DFT results

B5N3P2 (space group Imm2) by HSE06 hybrid DFT (remark: doubtful: it includes the strain energy of another functional's geometry) => formation energy per atom -0.5 eV atom⁻¹
Bi₄Te₄SeS (space group P2/m, No. 10) by HSE06+D3(BJ) => formation energy per atom -0.3 eV atom⁻¹
hafnium germanate (HfGeO₄) (space group I4̄m2, No. 119) by r2SCAN meta-GGA => formation energy per atom -2.8 eV atom⁻¹
Ga9NAs8 (space group P31m) by AM05 (remark: doubtful: it includes the strain energy of another functional's geometry) => formation energy per atom -0.3 eV atom⁻¹